DFT results

RhPd2Zn3Ga3 (P-62m, #189) by r2SCAN → width of the photon-energy range with hyperbolic dispersion 0.00 eV, average interband dielectric loss factor ε″ over the 800–2500 nm band 36
ScGa4 (Imma, #74) by r2SCAN → width of the photon-energy range with hyperbolic dispersion 0.00 eV, average interband dielectric loss factor ε″ over the 800–2500 nm band 75
Sr3MgZn8 (R3m, #160) by r2SCAN → width of the photon-energy range with hyperbolic dispersion 0.00 eV, average interband dielectric loss factor ε″ over the 800–2500 nm band 56
Sc6MgIn (P4/mmm, #123) by r2SCAN → width of the photon-energy range with hyperbolic dispersion 0.00 eV, average interband dielectric loss factor ε″ over the 800–2500 nm band 37
Fe2Ni2Cu (C2/m, #12) by r2SCAN → width of the photon-energy range with hyperbolic dispersion 0.00 eV, average interband dielectric loss factor ε″ over the 800–2500 nm band 26
LaAu4Al4 (P42/nmc, #137) by r2SCAN → width of the photon-energy range with hyperbolic dispersion 0.00 eV, average interband dielectric loss factor ε″ over the 800–2500 nm band 42
Zr5CS5 (C2/m, #12) by r2SCAN → width of the photon-energy range with hyperbolic dispersion 0.60 eV, average interband dielectric loss factor ε″ over the 800–2500 nm band 15
Ca3Ni3Ga (Cmcm) by r2SCAN → width of the photon-energy range with hyperbolic dispersion 0.00 eV, average interband dielectric loss factor ε″ over the 800–2500 nm band 32
PrPd2Ge (Pnma) by r2SCAN → width of the photon-energy range with hyperbolic dispersion 0.00 eV, average interband dielectric loss factor ε″ over the 800–2500 nm band 31
Sr3BiSe4 (I4/mmm, #139) by r2SCAN+rVV10 → width of the photon-energy range with hyperbolic dispersion 1.80 eV, average interband dielectric loss factor ε″ over the 800–2500 nm band 0.18
Ac2IrTe (R-3m, #166) by r2SCAN+rVV10 → width of the photon-energy range with hyperbolic dispersion 0.00 eV, average interband dielectric loss factor ε″ over the 800–2500 nm band 3.4
Ca3Ag2Ga4 (C2/m, #12) by r2SCAN → width of the photon-energy range with hyperbolic dispersion 0.00 eV, average interband dielectric loss factor ε″ over the 800–2500 nm band 27